HSE06 gives lithium replacing silicon (Li$_\text{Si}$) (site 2 of 2) in kyanite (Al$_2$SiO$_5$) (site fraction 1/8) a substitution energy of 10.23 eV.